{"compound": "orthorhombic Tl3VO4", "space_group": "Imm2, No. 44", "method": "HSEsol", "magnetic moment [μB per atom]": 0.00}
{"compound": "tetragonal YPd5Hg2", "space_group": "I4/mmm, No. 139", "system": "(001)-oriented surface", "method": "LDA", "E_vac − EF [eV]": 4.38}
{"compound": "tetragonal Be2GeTe4", "space_group": "I-42m, No. 121", "system": "(110)-oriented surface", "method": "r2SCAN+rVV10", "surface energy per unit area [J/m²]": 0.54}
{"compound": "monoclinic Bi3AsS6", "space_group": "P2_1/m, No. 11", "method": "HSE06+D3", "E_form [eV/atom]": -0.28}
{"compound": "tetragonal Ba4C7", "space_group": "I-42d, No. 122", "method": "HSE", "calculated smallest direct gap [eV]": 1.49}
{"compound": "Co2SnGe", "space_group": "P21/c", "system": "interstitial H", "method": "r²SCAN", "remark": "in a cell of 16 atoms", "volume change on inserting one H atom [Å3]": 0.7}
{"compound": "rhombohedral BiSc3(BO3)4", "space_group": "R-3, No. 148", "method": "r²SCAN", "magnetic moment [μB per atom]": 0.00}
{"compound": "orthorhombic Cs3Y4Cu6O4I13", "space_group": "Pmma, No. 51", "system": "neutral Cu vacancy (V(Cu))", "method": "GGA-PBEsol", "vacancy-induced change in total magnetic moment [Bohr magnetons]": 0.00}
{"compound": "tetragonal Li2CaGeO4", "space_group": "I-42m, No. 121", "method": "HSE", "calculated smallest direct gap [eV]": 6.23}
{"compound": "tetragonal Ti2Os4SnSi", "space_group": "P4/mmm, No. 123", "method": "r²SCAN", "magnetic moment [μB per atom]": 0.00}
{"compound": "LiPdAl2", "space_group": "Fm-3m", "system": "(110) surface, sites: 2", "method": "RPA, on RPBE's structures", "ΔE_ads of CO at the RPA level [eV]": -0.23}
{"compound": "triclinic TlTaF8", "space_group": "P-1, No. 2", "method": "HSE", "calculated smallest direct gap [eV]": 5.27, "calculated band gap with SOC [eV]": 5.25}
{"compound": "orthorhombic Si2BC2P", "space_group": "Cmc2_1, No. 36", "method": "r2SCAN+rVV10", "E_form [eV/atom]": -0.20}
{"compound": "monoclinic Ni5AuB4", "space_group": "C2/m, No. 12", "method": "GGA-PBEsol", "cell volume per atom [Å3/atom]": 9.0}
{"compound": "tetragonal CsLiWSe4", "space_group": "I-4, No. 82", "method": "r2SCAN+rVV10", "E_form [eV/atom]": -0.92}
{"compound": "monoclinic KZn(NH2)2F", "space_group": "C2/c, No. 15", "method": "HSE", "magnetic moment [μB per atom]": 0.00}